HSE06 hybrid DFT run on Y₂Te₃ (space group C2/m, No. 12) finished: formation energy from the elements = -1.68 eV/atom